First-principles data

Compound  Space group  Theory  net spin moment [Bohr magnetons per atom]
MgAgCoF₆  P3̄1c  r2SCAN  0.00